Cs2KRbAu2P2 [Pm] by GGA-PBEsol (remark: without LO-TO splitting) -> top optical phonon 308 cm-1
SnHgBe2Te4 [P3m1] by PET-MAD-S 1.6 (machine-learned potential) -> energy of formation -0.2 eV/atom
CsRbAu2 [P4/mmm] by PET-OMAD-S (machine-learned potential) -> lowest optical phonon at the zone centre (negative if imaginary) 34.43 cm⁻¹
ZrAu2Zn [P4/mmm] by r²SCAN -> density of states within about 0.2 eV of the Fermi level 0.575 states/eV per atom, mean Fermi velocity 6.364 10⁵ m/s, Drude plasma energy (mean over directions) 6.455 eV, Drude plasma energy (in the basal plane) 7.004 eV, resistivity times mean free path, ρλ (mean over directions) 9.011 10⁻¹⁶ Ω m², resistivity times mean free path, ρλ (in the basal plane) 7.402 10⁻¹⁶ Ω m²